Computed values

Within r2SCAN, Ta2CN(110) (Cmc21, no. 36) (thickness t = 8.2 Å) is found to have a workfunction of 2.93 eV.
A (11-20)-oriented surface of cesium scandium sulfide (CsScS2) (P63/mmc, no. 194) (thickness t = 7.7 Å) was studied in r2SCAN+rVV10, where its IP equals 4.45 eV.
intermetallic Fe2IrAl3 (P4/mmm, no. 123) was studied in r2SCAN (remark: doubtful: the run may have ended in a false, metastable or unconverged electronic or spin state), where its lowest optical-branch frequency at the BZ center (negative for an imaginary mode) equals -421.7 cm⁻¹.
Zr substituting for Yb in YbPdTl (P31m) (1 in 9) was studied in PET-OMat-S (machine-learned potential), where its ΔE_sub equals 0.81 eV.
A neutral vanadium-on-silicon antisite (next to 2 Hf, 2 Si, 2 Ti and 2 V) in hafnium titanium vanadium silicide (HfTi2VSi8) (P1, no. 1) (36-atom supercell, referenced to the pure elements) was studied in HSE06 (remark: doubtful: it includes the strain energy of another functional's geometry), where its E_form equals 0.50 eV.
Within PBEsol+DMFT, substitutional zinc on the copper site (Zn_Cu) in intermetallic Ag3CuCo2Sn2 (R-3m, no. 166) (1/4 substitution) is found to have a largest long-lived d-shell local moment in the paramagnetic state of 0.382 μB and a highest instantaneous on-site magnetic moment of the d electrons of 1.386 μB.
Within PBEsol, ilmenite-type sodium manganese trichloride(0001) (thickness t = 12.3 Å) (remark: doubtful: the result may have an error that comes from the set-up or the analysis) is found to have a largest on-site spin moment of 4.431 μB.
Within SevenNet-0+D3(BJ) (machine-learned potential), Y8Si3Ge5O28 (P1, no. 1) is found to have a GH of 55.27 GPa, an E_Hill of 146.5 GPa, an ω_max(Γ) of the simulation cell of 945.7 cm⁻¹, a mixing energy relative to Y2Ge2O7 and Y2Si2O7 in the P43212 structure of 2.429 meV atom⁻¹, an isotropic Poisson ratio (VRH) of 0.325 and a longitudinal wave speed cL in a polycrystal of 6.737 km s⁻¹.
Within r2SCAN, a neutral missing copper atom (v_Cu) in zirconium copper sulfide (Zr2CuS4) (I41/amd, no. 141) (28 atoms per supercell) is found to have an average outward movement of the atoms coordinating the defect site of 0.019 angstrom and a largest host-atom relaxation distance of 0.040 angstrom.
Y6BS5 (C2/m, no. 12) was studied in PBEsol, where its K0 equals 96 GPa.
A sheet of SnSe5 (C2/m) (4 layers) was studied in rVV10, where its energy of cleavage equals 0.45 J/m².
intermetallic Pd2Zn5(100) (P4/mbm, no. 127) (thickness t = 13.1 Å) was studied in PBEsol, where its surface energy per unit area equals 1.37 J/m².
HfRhSi (Pnma) was studied in r2SCAN, where its N(E) within ~0.4 eV of EF equals 0.581 states/eV per atom.
Within HSE06, Y4Mg6SiGe3 (P1) is found to have a N(E) within ~0.4 eV of EF of 0.405 states/eV per atom.
hafnium iron silicide (Hf2FeSi2) (C2/m, no. 12) was studied in LDA, where its N(E) within ~0.4 eV of EF equals 0.575 states/eV per atom.
Within LDA, intermetallic LaAuGa2Al4 (P4/mmm, no. 123) is found to have a N(E) within ~0.4 eV of EF of 0.264 states/eV per atom.
A neutral missing platinum atom (v_Pt) in intermetallic MgRh2Pt (P4/mmm, no. 123) (32 atoms per supercell) was studied in HSE06, where its N(E) within ~0.4 eV of EF equals 0.557 states/eV per atom.
Within PET-OMat-S (machine-learned potential), substitutional bromine on the selenium site (Br_Se) in Cd7S5Se2 (I-4m2, no. 119) (1/4 substitution) is found to have a ΔE_sub of 0.27 eV.
Within MACE-MPA-0 (machine-learned potential), Mg5ZnS5Se (R3, no. 146) is found to have a c44 of 20.32 GPa, an ω_max(Γ) of the simulation cell of 336.1 cm⁻¹, a mixing energy relative to Zn6S5Se and Mg6S5Se in the R3 structure of 8.068 meV atom⁻¹, an isotropic Poisson ratio (VRH) of 0.336, a longitudinal wave speed cL in a polycrystal of 5.654 km s⁻¹ and a transverse wave speed cT in a polycrystalline solid of 2.810 km s⁻¹.
Within WC, intermetallic Pd4Cu5 (I4/mmm, no. 139) is found to have a formation energy from the elements of -0.06 eV/atom.
Within PBEsol, intermetallic Sc3PdPt2Sn3 (P-62m, no. 189) is found to have a 589 nm reflectivity of 54.67 %, an index of refraction n for 589 nm light of 3.806, an imaginary part of the refractive index at 589 nm of 3.238, an index of refraction n for 193 nm light of 1.472 and an imaginary part of the refractive index at 193 nm of 2.403.
Within vdW-DF3-opt2, barium hexafluorotitanate(11-20) (R-3m, no. 166) (thickness t = 3.7 Å) is found to have a conduction band minimum below the vacuum level of 4.19 eV.
Within SOGGA, a neutral missing gallium atom (v_Ga) in GaAl3P2As2 (R3m, no. 160) (32 atoms per supercell) (remark: doubtful: the moment doesn't fit the electron count, so bands are partly filled on this k-mesh) is found to have a total magnetic moment per cell of 0.618 μB and a largest on-site spin moment of 0.128 μB.
A neutral missing yttrium atom (v_Y) in Y3PdNiCuAl3 (P3, no. 143) (27 atoms per supercell) was studied in r2SCAN+rVV10, where its N(E) within ~0.4 eV of EF equals 0.643 states/eV per atom.
Within mBEEF, the (101) surface of Ba4CuZn (P4/mmm) (11.5 Å film) (remark: doubtful: it includes the strain energy of another functional's geometry) is found to have a surface energy per unit area of 0.42 J/m².
Zr substituting for Ti (site 1 of 2) in Ti4MoC5 (R-3m) (25% Zr) was studied in r2SCAN, where its lattice parameter a equals 3.116 angstrom, its c lattice constant equals 38.28 angstrom, its average of the 6 shortest interatomic distances from the doping site equals 2.291 angstrom and its ΔV_atom/V_atom equals 5.684 %.
Within LDA, a neutral missing silicon atom (v_Si) (site 2 of 7) in GeSi5 (C222, no. 21) (supercell of 48 atoms, under silicon-rich conditions) (remark: doubtful: it includes the strain energy of another functional's geometry) is found to have an E_form of 3.46 eV.
Substitutional platinum on the titanium site (Pt_Ti) in MoSi2-type Ti2Pd (I4/mmm, no. 139) (1/18 substitution) was studied in LDA, where its N(E) within ~0.4 eV of EF equals 0.924 states/eV per atom.
A neutral Br vacancy (next to 1 Cd and 2 V) in a sheet of V2CdBr6 (27-atom cell) was studied in r2SCAN (remark: not the ground state), where its thickness between the outermost atoms equals 3.096 angstrom, its average outward movement of the atoms coordinating the defect site equals -0.516 angstrom and its largest host-atom relaxation distance equals 1.513 angstrom.
Within PBEsol, intermetallic MnAu2Ga (Fm-3m, no. 225) is found to have a N(E) within ~0.4 eV of EF of 0.408 states/eV per atom, a DOS spin polarization near EF of -18.84 % and a largest on-site spin moment of 3.832 μB.
A (010)-oriented surface of magnesium zinc oxide (Mg3ZnO4) (Cm, no. 8) (thickness t = 4.9 Å) was studied in r2SCAN+D3(BJ), where its conduction band minimum below the vacuum level equals 2.64 eV.
Within r2SCAN, a (11-20)-oriented surface of cerium titanium oxide (CeTi2O6) (P-31m, no. 162) (thickness t = 5.1 Å) is found to have a surface energy per unit area of 0.96 J/m².